DFT results

Q: What does PET-MAD-S 1.6+D3(BJ) (machine-learned potential) give for an atomically thin sheet of PbZnSeTe in R3m, #160 (2 layers thick)?
A: The cleavage energy is 0.3 J m-2.

Q: What does r2SCAN meta-GGA give for the (11-20) surface of PtSeTe in P3m1 (9.8 Å film) (remark: doubtful: it includes the strain energy of another functional's geometry)?
A: The surface energy per unit area is 0.9 J m-2.

Task: estimate the DFT (PBE) result for the (100) facet of Mo2CoS4 in C2/m, #12 (slab thickness = 16.9 Å).
Answer: density of states within about 0.2 eV of the Fermi energy 0.605 states/eV per atom

Task: estimate the DFT-LDA result for the (11-20) facet of MnFeNi in P3m1, #156 (slab thickness = 4.9 Å) (remark: doubtful).
Answer: density of states within about 0.2 eV of the Fermi energy 1.736 states/eV per atom

Q: What does DFT-LDA give for the (100) facet of ordered Ga0.5Al0.5As in C2, #5 (slab thickness = 14.2 Å)?
A: The E_vac − E_CBM is 4.3 eV.

Q: What does optB88-vdW give for a neutral Ta-on-Mo antisite in TaMoS4 in P-6m2 (24-atom cell, from the pure elements) (remark: doubtful: it includes the strain energy of another functional's geometry)?
A: The E_f is -0.6 eV.

Task: estimate the DFT (PBEsol) result for a Va_C⁰ center (site 4 of 5) in ordered W0.8Mo0.2C in Cm, #8 (supercell size: 30 atoms).
Answer: density of states within about 0.4 eV of the Fermi energy 0.251 states/eV per atom

Q: What does HSE06 hybrid DFT give for the (010) facet of SnGeSeTe in Cm, #8 (slab thickness = 10.4 Å)?
A: The VBM depth below vacuum is 4.8 eV.